When stannite HgCu2GeS4 is calculated with r²SCAN+rVV10, the static permittivity is 15.
We ran r2SCAN meta-GGA on MgO and found that its static permittivity is 10. In the lab, it shows a static permittivity of 9.8 (at 10 GHz).
We ran r²SCAN+rVV10 on KF3 (I4/mcm, tetragonal) and found that its static permittivity is 6.
We ran r²SCAN+rVV10 on AgBTe2 (I-42d, tetragonal) and found that its static permittivity is 11.
We ran r²SCAN+rVV10 on SrAu2S4O16 (C2/c, monoclinic) and found that its static permittivity is 6.
When Ga2S3 (Pmmn, orthorhombic) is calculated with r²SCAN+rVV10, the static permittivity is 8. In the lab, Ga2S3 (γ, F-43m) shows a static permittivity of 7.5 (298 K, infrared reflectivity).
When BiAsTe2S (P3m1) is calculated with r²SCAN+D4, the static permittivity is 131.
When monoclinic GeAs is calculated with r²SCAN+rVV10, the static permittivity is 14.
We ran r²SCAN+rVV10 on ThO(CO3) (Pmm2) and found that its static permittivity is 10.
We ran r2SCAN meta-GGA on SnHf2Rb2O7 (P-1, triclinic) and found that its static permittivity is 11.
We ran r2SCAN meta-GGA on AlRhV2O8 (Cm) and found that its static permittivity is 32.
We ran r2SCAN meta-GGA on ZrPdRa2O6 (R3m, rhombohedral) and found that its static permittivity is 22.
We ran r²SCAN+rVV10 on Hf2Lu3Cs3S10 (Cm, monoclinic) and found that its static permittivity is 13.
We ran r²SCAN+rVV10 on CaLiP (P63/mmc, hexagonal) and found that its static permittivity is 29.
When Ti2NdNaO6 (Pmc21, orthorhombic) is calculated with r2SCAN meta-GGA, the static permittivity is 75. In the lab, Nd0.5Na0.5TiO3 (alloy, Pnma) shows a static permittivity of 98 (ceramic, microwave frequency).
We ran r2SCAN meta-GGA on AuCsS (Cmcm, orthorhombic) and found that its static permittivity is 8.